r2SCANh run on KLi2NbO4 (Cc) finished: magnetic moment = 0.00 Bohr magnetons per atom
r2SCAN+rVV10 run on FeNbTe2 (P3m1) finished: magnetic moment = 0.00 Bohr magnetons per atom
r2SCAN+U run on Cr3Cs2F10Li (P-1) (remark: the magnetic order is undecided) finished: magnetic moment = 0.69 Bohr magnetons per atom
PBE run on NiMnTeO6 (P312) finished: magnetic moment = 0.00 Bohr magnetons per atom
PBE run on Nb3O6Zr (R-3) finished: magnetic moment = 0.00 Bohr magnetons per atom
r2SCAN run on MnAg2Hg2 (C2/m) finished: magnetic moment = 0.00 Bohr magnetons per atom
r2SCAN run on Cs2Se4Si (C2/m) finished: magnetic moment = 0.00 Bohr magnetons per atom
r2SCAN0 run on BeCsF3 (Pm-3m) finished: magnetic moment = 0.00 Bohr magnetons per atom
r2SCAN run on BaGe2 (Pnma) finished: magnetic moment = 0.00 Bohr magnetons per atom
r2SCAN+rVV10 run on F6HgPb2 (P-62c) finished: magnetic moment = 0.00 Bohr magnetons per atom
r2SCAN run on GdIr6B3 (Pm) finished: magnetic moment = 0.70 Bohr magnetons per atom
PBE run on BCo3Ta5 (P63/mcm) finished: magnetic moment = 0.00 Bohr magnetons per atom
HSE06 run on BaZnOTe (R3m) finished: magnetic moment = 0.00 Bohr magnetons per atom
r2SCAN run on C6CdCu3KN6 (C2) finished: magnetic moment = 0.00 Bohr magnetons per atom
HSE06 run on BaCNTa (P4/nmm) finished: magnetic moment = 0.00 Bohr magnetons per atom
r2SCAN+U run on La2MnO6Ti (P21/c) finished: magnetic moment = 0.00 Bohr magnetons per atom
r2SCAN run on Ba4S4SnTe (P4/nmm) finished: magnetic moment = 0.00 Bohr magnetons per atom
r2SCAN+D4 run on GaBr3 (I222) finished: magnetic moment = 0.00 Bohr magnetons per atom
r2SCAN+D4 run on GaH3 (P21/c) finished: magnetic moment = 0.00 Bohr magnetons per atom
r2SCAN+rVV10 run on CaCuF4 (I4/mcm) finished: magnetic moment = 0.00 Bohr magnetons per atom
r2SCAN+U run on F3O8P2V2 (I4mm) finished: magnetic moment = 0.07 Bohr magnetons per atom
r2SCAN run on Fe9Ir4Rh3 (Pm-3m) finished: magnetic moment = 2.26 Bohr magnetons per atom
r2SCAN+rVV10 run on C3MnS (C2/m) finished: magnetic moment = 0.00 Bohr magnetons per atom
HSEsol run on BaBeSi2Te6 (P1) finished: magnetic moment = 0.00 Bohr magnetons per atom